Formula & Symmetry & Method & Heat of formation [eV/atom] & measured \\
\hline
CuAlCl$_{4}$ & I$\bar{4}$ & r²SCAN & -1.39 & - \\
BaPdH3 & Pm-3m & GGA-PBE & -0.47 & - \\
HfN & P63/mmc & r²SCAN+rVV10 & -1.96 & HfN (NaCl type, Fm-3m): formation enthalpy -369.4 kJ/mol \\
alpha-MoO3 & Pnma & r²SCAN+D4 & -2.07 & formation enthalpy -180.3 kcal/mol (orthorhombic MoO3 type, 298 K) \\
ScVPt & F$\bar{4}$3m & GGA-PBE & -0.31 & - \\
La$_{5}$MgAl$_{2}$ & Amm2 & GGA-PBEsol & -0.19 & - \\
RbAuCrO$_{4}$ & Cmcm & r²SCAN+rVV10 & -1.51 & - \\
SrMg$_{5}$Sb$_{4}$ & P$\bar{3}$m1 & r²SCAN+rVV10 & -0.70 & - \\